First-principles data

* corkite (PbFe3(PO4)(SO4)(OH)6): r2SCAN+U shifted to the HSE06 gap photon energy at which the direct absorption coefficient reaches 1 μm⁻¹ 3.77 eV, calculated absorption onset energy minus bandgap 0.03 eV, photon energy at which the direct absorption coefficient reaches 10 μm⁻¹ 4.00 eV, coefficient of direct absorption for 589 nm light 0.00 per μm, ideal solar cell efficiency for a 0.5 μm thick absorber with direct absorption only 0.4 %
* monoclinic (NH4)3Fe(PO3F)2F2 (space group P2_1/m, no. 11): r2SCAN+U+rVV10 shifted to the HSE06 gap photon energy at which the direct absorption coefficient reaches 1 μm⁻¹ 4.24 eV, calculated absorption onset energy minus bandgap 0.00 eV, photon energy at which the direct absorption coefficient reaches 10 μm⁻¹ 4.39 eV, coefficient of direct absorption for 589 nm light 0.00 per μm, ideal solar cell efficiency for a 0.5 μm thick absorber with direct absorption only 0.0 %
* tetragonal NaMg2GaS4 (space group I-42m, no. 121): r2SCAN shifted to the HSE06 gap photon energy at which the direct absorption coefficient reaches 1 μm⁻¹ 4.27 eV, calculated absorption onset energy minus bandgap 0.09 eV, photon energy at which the direct absorption coefficient reaches 10 μm⁻¹ 5.01 eV, coefficient of direct absorption for 589 nm light 0.00 per μm, ideal solar cell efficiency for a 0.5 μm thick absorber with direct absorption only 0.0 %
* triclinic C4H16Br3CeO4 (space group P-1, no. 2): r2SCAN+rVV10 shifted to the HSE06 gap photon energy at which the direct absorption coefficient reaches 1 μm⁻¹ 6.70 eV, calculated absorption onset energy minus bandgap 2.03 eV, photon energy at which the direct absorption coefficient reaches 10 μm⁻¹ 7.68 eV, coefficient of direct absorption for 589 nm light 0.00 per μm, ideal solar cell efficiency for a 0.5 μm thick absorber with direct absorption only 0.0 %
* trigonal yttrium ferroborate (YFe3(BO3)4) (space group P3_121, no. 152): r2SCAN+U shifted to the HSE06 gap photon energy at which the direct absorption coefficient reaches 1 μm⁻¹ 3.86 eV, calculated absorption onset energy minus bandgap 0.08 eV, photon energy at which the direct absorption coefficient reaches 10 μm⁻¹ 4.14 eV, coefficient of direct absorption for 589 nm light 0.00 per μm, ideal solar cell efficiency for a 0.5 μm thick absorber with direct absorption only 0.2 %
* monoclinic TlAcW2O8 (space group C2/c, no. 15): r2SCAN shifted to the HSE06 gap photon energy at which the direct absorption coefficient reaches 1 μm⁻¹ 5.13 eV, calculated absorption onset energy minus bandgap 0.21 eV, photon energy at which the direct absorption coefficient reaches 10 μm⁻¹ 5.25 eV, coefficient of direct absorption for 589 nm light 0.00 per μm, ideal solar cell efficiency for a 0.5 μm thick absorber with direct absorption only 0.0 %
* monoclinic C6H7Br2NO (space group P2_1/c, no. 14): r2SCAN+rVV10 shifted to the HSE06 gap photon energy at which the direct absorption coefficient reaches 1 μm⁻¹ 5.39 eV, calculated absorption onset energy minus bandgap 0.26 eV, photon energy at which the direct absorption coefficient reaches 10 μm⁻¹ 6.08 eV, coefficient of direct absorption for 589 nm light 0.00 per μm, ideal solar cell efficiency for a 0.5 μm thick absorber with direct absorption only 0.0 %
* monoclinic caesium tungstate (Cs2WO4) (space group C2/m, no. 12): r2SCAN shifted to the HSE06 gap photon energy at which the direct absorption coefficient reaches 1 μm⁻¹ 6.64 eV, calculated absorption onset energy minus bandgap 0.34 eV, photon energy at which the direct absorption coefficient reaches 10 μm⁻¹ 6.74 eV, coefficient of direct absorption for 589 nm light 0.00 per μm, ideal solar cell efficiency for a 0.5 μm thick absorber with direct absorption only 0.0 %
* trigonal TmCrTeO6 (space group P-31c, no. 163): r2SCAN+U shifted to the HSE06 gap (remark: 4f levels left out) photon energy at which the direct absorption coefficient reaches 1 μm⁻¹ 4.83 eV, calculated absorption onset energy minus bandgap 0.35 eV, photon energy at which the direct absorption coefficient reaches 10 μm⁻¹ 4.99 eV, coefficient of direct absorption for 589 nm light 0.00 per μm, ideal solar cell efficiency for a 0.5 μm thick absorber with direct absorption only 0.0 %
* monoclinic C12H15NO8S (space group P2_1, no. 4): r2SCAN+rVV10 shifted to the HSE06 gap photon energy at which the direct absorption coefficient reaches 1 μm⁻¹ 6.55 eV, calculated absorption onset energy minus bandgap 0.06 eV, photon energy at which the direct absorption coefficient reaches 10 μm⁻¹ 6.55 eV, coefficient of direct absorption for 589 nm light 0.00 per μm, ideal solar cell efficiency for a 0.5 μm thick absorber with direct absorption only 0.0 %
* triclinic C24H23NO5S (space group P1, no. 1): r2SCAN+rVV10 shifted to the HSE06 gap photon energy at which the direct absorption coefficient reaches 1 μm⁻¹ 2.99 eV, calculated absorption onset energy minus bandgap 0.01 eV, photon energy at which the direct absorption coefficient reaches 10 μm⁻¹ 3.88 eV, coefficient of direct absorption for 589 nm light 0.00 per μm, ideal solar cell efficiency for a 0.5 μm thick absorber with direct absorption only 1.9 %
* monoclinic Cs2H2As2O7 (space group C2/c, no. 15): r2SCAN shifted to the HSE06 gap photon energy at which the direct absorption coefficient reaches 1 μm⁻¹ 6.25 eV, calculated absorption onset energy minus bandgap 0.47 eV, photon energy at which the direct absorption coefficient reaches 10 μm⁻¹ 6.87 eV, coefficient of direct absorption for 589 nm light 0.00 per μm, ideal solar cell efficiency for a 0.5 μm thick absorber with direct absorption only 0.0 %
* tetragonal Ba2InUO6 (space group I4/m, no. 87): r2SCAN+U shifted to the HSE06 gap photon energy at which the direct absorption coefficient reaches 1 μm⁻¹ 5.36 eV, calculated absorption onset energy minus bandgap 1.44 eV, photon energy at which the direct absorption coefficient reaches 10 μm⁻¹ 5.75 eV, coefficient of direct absorption for 589 nm light 0.00 per μm, ideal solar cell efficiency for a 0.5 μm thick absorber with direct absorption only 0.0 %
* Ca2Ti3O8 (space group P63mc): r2SCAN shifted to the HSE06 gap photon energy at which the direct absorption coefficient reaches 1 μm⁻¹ 4.46 eV, calculated absorption onset energy minus bandgap 0.29 eV, photon energy at which the direct absorption coefficient reaches 10 μm⁻¹ 4.50 eV, coefficient of direct absorption for 589 nm light 0.00 per μm, ideal solar cell efficiency for a 0.5 μm thick absorber with direct absorption only 0.0 %
* rhombohedral BaEu2(PO4)2 (space group R-3m, no. 166): r2SCAN shifted to the HSE06 gap photon energy at which the direct absorption coefficient reaches 1 μm⁻¹ 3.79 eV, calculated absorption onset energy minus bandgap 0.02 eV, photon energy at which the direct absorption coefficient reaches 10 μm⁻¹ 4.08 eV, coefficient of direct absorption for 589 nm light 0.00 per μm, ideal solar cell efficiency for a 0.5 μm thick absorber with direct absorption only 0.3 %
* monoclinic Ba3SrRu2O9 (space group C2/c, no. 15): r2SCAN shifted to the HSE06 gap photon energy at which the direct absorption coefficient reaches 1 μm⁻¹ 2.88 eV, calculated absorption onset energy minus bandgap 0.06 eV, photon energy at which the direct absorption coefficient reaches 10 μm⁻¹ 3.07 eV, coefficient of direct absorption for 589 nm light 0.00 per μm, ideal solar cell efficiency for a 0.5 μm thick absorber with direct absorption only 5.7 %